Computed values

Q: What does transition-state theory on r2SCAN+rVV10 give for the reaction O-H* + B(OiPr)3 → O-B(OiPr)2* + iPrOH (first ligand exchange) on α-cristobalite SiO2(101) with 4.9 single silanols per nm² (1.63 nm² cell) (remark: this method missed its lab check on barriers)?
A: The log10 k for the surface reaction of the adsorbed reactant (k in s⁻¹, 100 °C) is 0.8, the log10 k for the surface reaction of the adsorbed reactant (k in s⁻¹, 200 °C) is 3.1, the log10 k for the surface reaction of the adsorbed reactant (k in s⁻¹, 300 °C) is 4.6 and the log10 k for the surface reaction of the adsorbed reactant (k in s⁻¹, 400 °C) is 5.7.